Calculated properties

- monoclinic HfO2 in P21/c, interstitial C, charge +3, spin 1/2, about C1 symmetry, nucleus: O with 1 C at 1.36 Å and 3 Hf at 2.19 to 2.33 Å, 1.36 Å from the atom with the most spin: r2SCAN on HSE06 geometries (remark: this charge is never the stable one; in a test radical the isotropic part was over 25% off the all-electron value) isotropic hyperfine parameter a for ¹⁷O -42.7 MHz, ¹⁷O anisotropic HFCC A$_{aniso}$ (A∥ = A$_{iso}$ + 2A_aniso) -18.3 MHz
- sapphire (alumina), $\mathrm{P_{Al}}$ center, charge +1, spin 1/2, about C3 symmetry, nucleus: O with 1 P at 1.64 Å and 3 Al at 1.94 to 2.16 Å, 1.64 Å from the atom with the most spin, mean of 3 alike: PBEsol on HSE06 geometries (remark: this charge is never the stable one) isotropic hyperfine parameter a for ¹⁷O -54.5 MHz, ¹⁷O anisotropic HFCC A$_{aniso}$ (A∥ = A$_{iso}$ + 2A_aniso) -9.01 MHz, ¹⁷O nuclear quadrupole coupling e²Qq/h -5.59 MHz, Voronoi spin population of the atom 0.053 electrons
- alpha-quartz silica in #154, $\mathrm{C_{O}}$-$\mathrm{C_{Si}}$ pair, charge -1, spin 1/2, about C1 symmetry, nucleus: O with 2 Si at 1.58 to 1.65 Å, 2.66 Å from the atom with the most spin: r2SCAN on HSE06 geometries (remark: this charge is never the stable one; in a test radical the isotropic part was over 25% off the all-electron value) isotropic hyperfine parameter a for ¹⁷O -11.9 MHz, ¹⁷O anisotropic HFCC A$_{aniso}$ (A∥ = A$_{iso}$ + 2A_aniso) -2.99 MHz